| crystal | symmetry | theory | result |
|---|---|---|---|
| Ni9O10 | C2/m | r2SCAN+U | calculated least direct gap 0.30 eV |
| HfFe₄Al₈ | I4/mmm | DFT-r2SCAN | largest atomic moment 1.85 μB; magnetisation 0.40 T; size of the spin polarisation at Fermi level 12 %; lead of parallel spins over the best other order 8 meV per magnetic atom |